Q: What does DFT (PBE) give for Cl substituting for Se (site 5 of 5) in Cd4Hg2SSe5 in P3m1 (1 in 15)?
A: The theoretical E$_{LUMO}$ − E$_{HOMO}$ is 0.000 eV.

Task: estimate the DFT (PBEsol) result for a substitutional C impurity at the N site (C$_\text{N}$) (site 1 of 6) in In$_2$Ga$_3$YN$_6$ (indium gallium yttrium nitride) in P3m1 (C doping level: 16.7%).
Answer: theoretical E$_{LUMO}$ − E$_{HOMO}$ 0.000 eV

Q: What does r2SCAN meta-GGA give for a substitutional Pb impurity at the In site (Pb$_\text{In}$) (next to 3 As and 1 P) in As$_3$In$_5$P$_2$ in Cm (1/15 substitution)?
A: The theoretical E$_{LUMO}$ − E$_{HOMO}$ is 0.000 eV.

Q: What does HSE06 hybrid DFT give for P substituting for O (site 2 of 3) in Te2GeO6 in P21/c (1 in 24)?
A: The theoretical E$_{LUMO}$ − E$_{HOMO}$ is 2.071 eV, the net μ$_{spin}$ per cell is 1 Bohr magnetons and the max. atomic spin moment m$_s$ is 0.409 Bohr magnetons.

Q: What does DFT (PBE) give for a neutral Ge vacancy (V$_\text{Ge}$) (site 6 of 12) in Ge$_{12}$PbSi$_{10}$Sn in P1 (24 atoms per supercell)?
A: The theoretical E$_{LUMO}$ − E$_{HOMO}$ is 0.000 eV.

Task: estimate the DFT-LDA result for neutral Al on the P site (Al$_\text{P}$) (next to 1 Al and 3 Ga) in AlAs$_4$Ga$_5$P$_2$ in Pm (24 atoms per supercell).
Answer: theoretical E$_{LUMO}$ − E$_{HOMO}$ 0.000 eV

Task: estimate the DFT (PBEsol) result for Ge substituting for Al (site 1 of 5) in Al5As4Sb in R3m (1 in 20) (remark: doubtful: the moment doesn't fit the electron count, so bands are partly filled on this k-mesh).
Answer: theoretical E$_{LUMO}$ − E$_{HOMO}$ 0.000 eV

Task: estimate the PBE+D3 result for a substitutional Si impurity at the Ga site (Si$_\text{Ga}$) (site 3 of 5) in Ga$_5$AlN$_6$ (gallium aluminum nitride) in Cm (1/15 substitution).
Answer: theoretical E$_{LUMO}$ − E$_{HOMO}$ 0.000 eV

Task: estimate the HSEsol result for a neutral Cr vacancy (V$_\text{Cr}$) (4-fold site) in Cr$_2$F$_5$ (chromium fluoride) in C2/c (28 atoms per supercell).
Answer: theoretical E$_{LUMO}$ − E$_{HOMO}$ 2.106 eV, net μ$_{spin}$ per cell 22 Bohr magnetons and max. atomic spin moment m$_s$ 3.078 Bohr magnetons

Task: estimate the r2SCAN+rVV10 result for a substitutional Bi impurity at the W site (Bi$_\text{W}$) (next to 6 Te) in SeTeW in P$\bar{6}$m2 (1-in-8 doping, with -0.5% equibiaxial strain parallel to (0001)).
Answer: theoretical E$_{LUMO}$ − E$_{HOMO}$ 0.000 eV

Q: What does DFT (PBE) give for a substitutional Mg impurity at the Li site (Mg$_\text{Li}$) in Li$_2$OSeZn in P4/mmm (1/16 substitution)?
A: The theoretical E$_{LUMO}$ − E$_{HOMO}$ is 0.000 eV.

Task: estimate the WC result for a substitutional P impurity at the Ge site (P$_\text{Ge}$) (7-fold site) in BGe$_2$Ta in P3m1 (1/18 substitution).
Answer: theoretical E$_{LUMO}$ − E$_{HOMO}$ 0.000 eV

Task: estimate the HSEsol result for a substitutional Co impurity at the B site (Co$_\text{B}$) in Al$_3$BN$_4$ in P$\bar{4}$3m (1/4 substitution).
Answer: theoretical E$_{LUMO}$ − E$_{HOMO}$ 1.235 eV and max. atomic spin moment m$_s$ 2.870 Bohr magnetons

Task: estimate the PBE+D3 result for a substitutional Pb impurity at the Cu site (Pb$_\text{Cu}$) (site 1 of 2) in Cu$_2$InGaSe$_4$ (copper indium gallium selenide) in I$\bar{4}$ (1/8 substitution).
Answer: theoretical E$_{LUMO}$ − E$_{HOMO}$ 0.000 eV

Task: estimate the DFT (PBEsol) result for In3AlAs3Sb in R3m.
Answer: theoretical E$_{LUMO}$ − E$_{HOMO}$ 0.000 eV

Task: estimate the DFT (PBEsol) result for substitutional germanium on the antimony site in CsRbAgSbCl6 in F-43m (1 of 4 replaced).
Answer: theoretical E$_{LUMO}$ − E$_{HOMO}$ 0.000 eV